SnCu4Te4 (space group P1) was studied in r2SCAN+rVV10, where its calculated density equals 6.47 g/cm3, its energy relative to competing phases equals 41 meV atom⁻¹, its crystal binding energy relative to isolated atoms equals 3.43 eV atom⁻¹ and its electronic DOS g(EF) equals 0.08 per eV per atom.

Within r2SCAN+rVV10, PtPdSr2 (space group Amm2) is found to have an average volume per atom of 26 Å³ per atom.

Within r2SCAN+rVV10, Sn2Tl2Pm5Ca7N4 (space group P2/m) is found to have a formation energy from the elements of -1.1 eV atom⁻¹.

Within DFT-r2SCAN, Fe2HfLa (space group I4/mmm) is found to have a largest local moment of 2.63 μ_B, a μ_0M_s of 0.60 T, a magnitude of the spin polarization at the Fermi level of 15 % and an energy of the lowest non-ferromagnetic order relative to the ferromagnetic state of 31 meV per magnetic atom.

NiSHBr (space group Pmn21) was studied in r2SCAN+rVV10, where its largest local moment equals 1.41 μ_B, its μ_0M_s equals 0.00 T and its energy of the lowest non-ferromagnetic order relative to the ferromagnetic state equals -114 meV per magnetic atom.

WAl2O5 (space group P21/c) was studied in DFT-r2SCAN, where its average volume per atom equals 9 Å³ per atom.

Within DFT-r2SCAN, Nb4B (space group R-3m) is found to have an average volume per atom of 16 Å³ per atom.

Within DFT-r2SCAN, AlCo5Si2 (space group Pbam) is found to have an average volume per atom of 11 Å³ per atom.